Calculated properties

Within r2SCAN on HSE06 geometries, Al-site Y in α-aluminium oxide (charge +1, spin 1/2, about C1 symmetry, nucleus: O with 3 Al at 1.86 to 1.95 Å and 1 Y at 2.14 Å, 2.25 Å from the atom with the most spin) is found to have a quadrupole coupling eQVzz/h of ¹⁷O of -2.69 MHz and a net spin on the atom (in its Voronoi cell) of 0.202 electrons.
Within ωB97M-V//r2SCAN+rVV10, the reaction Ge-H* + SiMe3(NMe2) → Ge-SiMe3* + HNMe2 (SiMe3(NMe2) = (dimethylamino)trimethylsilane) on Si0.5Ge0.5(100), with OH on each dimer's Si and H on its Ge, on alternate sides of the row (1.22 nm² cell) (remark: not checked against measurements; one random arrangement of the alloy) is found to have a reaction energy (from the separated reactants to the adsorbed products) of -0.74 eV, a reaction energy (from the separated reactants to the separated products) of -0.04 eV and a desorption energy of the gaseous product of 0.70 eV.